Computed values

With LDA, we obtain for tetragonal Hf2Nb2CrN5 (I4/mmm) (+1.2% equibiaxial strain in (001)) a magnetic moment of 0.2 μB/atom.
With PBE+U, we obtain for monoclinic K4NiV2O6 (C2/m) a magnetic moment of 0.0 μB/atom.
Calculations on orthorhombic MnPdPtNi (Pmmm) (in the MnCoPtNi lattice) with PBE yield a magnetic moment of 1.1 μB/atom.
Calculations on tetragonal Nd2NiO4 (I4/mmm) with PBE (remark: not the ground state) yield a magnetic moment of 1.0 μB/atom.
With PBEsol, we obtain for CrNbVN3 (P-6) a magnetic moment of 0.2 μB/atom.
With r²SCAN, we obtain for NbVSe2Te2 (P-6m2) (at 3 GPa) a magnetic moment of 0.3 μB/atom.
Calculations on W2MoReSe8 (P3m1) (-2.25% biaxial strain in the (10-10) plane) with LAK yield a magnetic moment of 0.1 μB/atom.
With LDA, we obtain for CsTiSSe (Pmm2) a magnetic moment of 0.2 μB/atom.
Calculations on CdMnTe2 (Cm) (+2.25% shear strain between [100] and [010]) with PBEsol yield a magnetic moment of 0.0 μB/atom.
Calculations on Ce2SbO2 (I4/mmm) (on the lattice of Ce2BiO2) with revPBE yield a magnetic moment of 0.2 μB/atom.
With PBEsol, we obtain for orthorhombic Cu2CoSnSe4 (Fmm2) (P = 4.5 GPa) a magnetic moment of 0.0 μB/atom.
Calculations on rhombohedral ZnMnSSe (R3m) with PBEsol (remark: not the ground state) yield a magnetic moment of 1.2 μB/atom.
With LDA, we obtain for tetragonal Pb2SnRuO6 (P4/mmm) a magnetic moment of 0.1 μB/atom.
Calculations on hexagonal W2VN3 (P-6) with LAK (remark: doubtful) yield a magnetic moment of 0.2 μB/atom.
With PBEsol, we obtain for rhombohedral Fe4PbSi3 (R3) a magnetic moment of 0.5 μB/atom.
Calculations on monoclinic Rb2Fe3ZnF12 (C2/m) with PBE+U yield a magnetic moment of 0.2 μB/atom.
Calculations on orthorhombic CoNi3B2 (Fmm2) with optB86b-vdW yield a magnetic moment of 0.1 μB/atom.
Calculations on MnNi (R-3m) (on the lattice of RuNi) with PBE yield a magnetic moment of 1.8 μB/atom.
Calculations on orthorhombic K2CoF4 (Fmmm) with PBE+U yield a magnetic moment of 0.0 μB/atom.
With PBE+D3(BJ), we obtain for trigonal VWS2Se2 (P3m1) (in the TaWS2Se2 lattice) a magnetic moment of 0.1 μB/atom.
Calculations on rhombohedral ScBi2FeO6 (R3) (+2% equibiaxial strain in (0001), other strain components zero) with r²SCAN (remark: not the ground state) yield a magnetic moment of 0.5 μB/atom.
Calculations on cubic GdPtHgMg (F-43m) (P = 1.5 GPa) with r²SCAN yield a magnetic moment of 1.8 μB/atom.
Calculations on orthorhombic TiTaO4 (Pmn21) (+2% equibiaxial strain in (100)) with LAK yield a magnetic moment of 0.1 μB/atom.
With PBEsol, we obtain for orthorhombic PtCoNi2B2 (Fmm2) a magnetic moment of 0.1 μB/atom.